First-principles data

Al4PAs3 [P3m1], Se substituting for As (site 2 of 3), 1 in 12; DFT (r2SCAN); substitution energy 0.81 eV
CdK2S4Sn [I-42m], (001) face, 13.4 Å film; HSE12s; ionisation energy 6.47 eV
GePt2Y [Pnma]; HSEsol; near-Fermi-level density of states (DOS, window half-width ≈ 0.4 eV) 0.280 states/eV per atom
AgCoCu4 [P4mm]; r²SCAN+rVV10; net magnetization 0.30 μ_B/atom